Compound	System	Theory	Remark	Result
interstitial O near the interface of SiO2 on Si(111)	0.9 Å into the Si from interface 1, bonded to 2 Si at charge 0	HSE06	one site in one model; shallow levels aren't counted; the defect moves or rebonds away from this site	charge state stable for all Fermi levels in the Si band gap 0.00 e
In/Gd co-doped rocksalt AlN with 8.33% In and 8.33% Gd on the cation sites	0 GPa, Al40In4Gd4N48 quasirandom supercell, single configuration	r2SCAN+rVV10	not checked against measurements	lattice parameter a 4.208 Å
substitutional potassium on an ruthenium site in a-Ru46W28N26	mean value over the sites sampled	PBEsol on r2SCAN geometries	not checked against measurements; a learned potential made the glass; only 2 sites gave a value	substitutional formation energy referenced to bulk K and bulk Ru 3.42 eV
aqueous ligand substitution [As(H3SiO4)(OH)2] + H4SiO4 → [As(H3SiO4)2(OH)] + H2O	ligand, in any protonation state: silicate	PBE0-D3(BJ)/SMD//B3LYP-D4 with 12 explicit outer waters	not checked against measurements, and ωB97M-V/SMD's mean absolute error on binding constants is 2.5 log units	decimal logarithm of the equilibrium constant K at 25 °C -2.7